First-principles data

Calculations on ordered Cd₂Ta₀.₅Nb₀.₅N₃ in C2 with PBEsol yield a lowest optical phonon at the zone centre (negative if imaginary) of 58.82 cm⁻¹.
With r2SCAN, we obtain for GaAlPSb in I212121 a hole mass (harmonic mean over directions) of 0.200 m_e.